Formula	Case	Method	Remark	Result
one C atom on free-standing monolayer h-BN with a six-atom hole (one ring)	-	r²SCAN+rVV10	r2SCAN+rVV10 missed the one such barrier measured; the atom falls into the opening, which then holds it; leaving the opening costs more	through-sheet diffusion barrier measured from the landing position 0.00 eV
cleavage of the Si–O bond in the oxynitride cluster model Si(NH2)2(OH)–OSiH3 of silicon oxynitride by F⁻ and NH4⁺ in water	with 3 extra water molecules treated explicitly, 1 mol L⁻¹ preassembled etchant, via an associative pathway	ωB97M-V/SMD//B3LYP-D4	this method missed its lab check	relative free energy ΔG of the adduct INT3 at 25 °C with the separated reactants as reference -33.2 kJ mol⁻¹; ΔG_TS4 relative to the sum of the isolated reactants (Si-O scission, T = 25 °C) 34.6 kJ mol⁻¹; product-complex free energy at 25 °C, referenced to the free reactants 4.1 kJ mol⁻¹
4-atom Ti cluster on CH3-covered Si(111) with full coverage of one CH3 on each top-layer Si atom	minimum-energy configuration found, non-reacted with the surface	GGA-PBEsol	the same calculation in r2SCAN+rVV10 missed its lab check; includes a change of depth between the clusters; a much lower form may have been missed; rests on an intact structure that is metastable against reacting with the surface; the flat form may be barely stable, or a saddle	energy to split into supported clusters of 2 and 2 atoms -0.06 eV
AlN(0001) with three OH and one H2O per four outermost Al atoms, one on each	C atom (in C2H8N, which has no bond to the surface; bonded to 3 H and N; one of 2 alike) of reacted HNMe2 (turned into C2H8N (with H from the slab, with no bond to the surface)), at a coverage of 1.00/nm²	HSE06 ΔSCF on r²SCAN+rVV10 geometries	not checked against measurements; the slab has an unscreened polarization field; the surface is metastable, as it has a lower form; other products may be lower	C 1s CLS referenced to C bonded to 3 H and N in free HNMe2 molecule 0.37 eV